crystal & space group & case & theory & remark & min. Zr-S distance at max. stress (neighbors defined at zero strain) [Å] & longest Zr-S distance at maximum stress among pairs that are neighbours in the undeformed lattice [Å] \\
\hline
ZrS2 & P-3m1 & 1T polytype, in shear on (0001) along [2-1-10], other stresses relaxed & r2SCAN+rVV10 & the indices depend on the axes' setting, which may be turned 180° about c from the usual one & 2.56 & 2.57 \\